Simulation summary

trigonal Ba2 In6 Sn1 (space group P3̄m1) by r2SCAN => reflectance dip wavelength 520 nm, minimum reflectance of the dip 59 %
Ca3AgZn2 (space group P4/mmm) by r2SCAN => reflectance dip wavelength 540 nm, minimum reflectance of the dip 41 %
CrO2 (space group Pnma) by r²SCAN+U => reflectance dip wavelength 550 nm, minimum reflectance of the dip 9 %
tetragonal Ag1 Ta1 Zr1 (space group P4/nmm) by r2SCAN => reflectance dip wavelength 630 nm, minimum reflectance of the dip 53 %
hexagonal B2 Ce1 Ru3 (space group P6/mmm) by r2SCAN => reflectance dip wavelength 420 nm, minimum reflectance of the dip 47 %
tetragonal Cr1 Pt2 Rh1 (space group P4/mmm) by r2SCAN => reflectance dip wavelength 600 nm, minimum reflectance of the dip 61 %
NdNiGa2 (space group Cmmm) by r2SCAN => reflectance dip wavelength 410 nm, minimum reflectance of the dip 36 %
hexagonal Pd2 Sn1 Y1 (space group P6₃/mmc) by r2SCAN => reflectance dip wavelength 530 nm, minimum reflectance of the dip 24 %
Na2CuSe2 (space group Cmc21) by r2SCAN => reflectance dip wavelength 460 nm, minimum reflectance of the dip 5 %
Dy4Ir7Ge6 (space group Im-3m) by r2SCAN => reflectance dip wavelength 410 nm, minimum reflectance of the dip 47 %
tetragonal Sb1 Sn5 Te4 (space group I4/mmm) by r²SCAN+rVV10 => reflectance dip wavelength 510 nm, minimum reflectance of the dip 71 %
FePd2 (space group I4/mmm) by r2SCAN => reflectance dip wavelength 700 nm, minimum reflectance of the dip 57 %
orthorhombic La1 Zn2 (space group Imma) by r2SCAN => reflectance dip wavelength 660 nm, minimum reflectance of the dip 58 %
LaYPSe (space group R3m) by r²SCAN+rVV10 => reflectance dip wavelength 710 nm, minimum reflectance of the dip 5 %
orthorhombic Cu5 Y2 Zn5 (space group Pmmm) by r2SCAN => reflectance dip wavelength 390 nm, minimum reflectance of the dip 35 %
Sc2As (space group P-62m) by r2SCAN => reflectance dip wavelength 490 nm, minimum reflectance of the dip 32 %